Calculated properties

gaseous W(vinyl)F5, name: pentafluoro(vinyl)tungsten; binary-encounter-Bethe (BEB) theory on G0W0 levels//ωB97X-D3(BJ) (remark: not checked against measurements); ionization rate constant Kiz for Maxwellian electrons at Te = 2 eV: 1.1e-16 m³/s; ionization rate constant Kiz for Maxwellian electrons at Te = 3 eV: 1.2e-15 m³/s; ionization rate constant Kiz for Maxwellian electrons at Te = 5 eV: 1.1e-14 m³/s; ionization rate constant Kiz for Maxwellian electrons at Te = 10 eV: 7.2e-14 m³/s
amorphous oxide of In and Ga in the atomic ratio 3:1, In atom (with a share of the trapped electrons; neighbours O at 2.10, 2.16, 2.17, 2.23 and 2.36 Å; nearest metal In at 3.21 Å; 2.29 Å from the defect) at an O vacancy (charge 0; the missing O was bonded to 4 In; nearest metals In at 1.7 Å, In at 2.3 Å, In at 2.6 Å, In at 2.7 Å and Ga at 2.9 Å); r2SCAN ΔSCF (remark: not checked against measurements; a learned potential made the glass; it may ionize in a larger cell); In 3d core-level binding energy shift relative to the In average in the defect-free film: -0.27 eV
bare AlN (10-10) substrate, Ga atom (in C4H10Ga; bonded to 2 C, and to 2 N and Al of the surface) of reacted GaEt3 (split into C4H10Ga (on Al and N) and C2H5 (on Al)), coverage = 1.08/nm2; HSE06 ΔSCF on r2SCAN+rVV10 geometries (remark: not checked against measurements; other products may be lower); Ga 2p3/2 core-level binding-energy shift relative to Ga bonded to 3 C in gaseous GaEt3: -0.68 eV
rutile tin dioxide, substitutional Au on the Sn site, most stable configuration of each charge state; HSE06 (remark: the spin is unsure; not checked against measurements); (0/1−) charge transition level above the VBM: 2.57 eV; pressure coefficient of the (0/-1) transition level relative to the valence band maximum: 37 meV/GPa; rate of change with pressure of EC − ET for the (0/-1) level: 19 meV/GPa